Calculated properties

DFT (r2SCAN) run on MnCu₃Al₆(112̄0) surface in P3m1, #156, 4.1 Å film finished: net magnetic moment μ = 0.41 μB/atom
DFT (PBEsol) run on EuIr₂Si₂(100) surface in I4/mmm, #139, 4.1 Å film finished: net magnetic moment μ = 1.36 μB/atom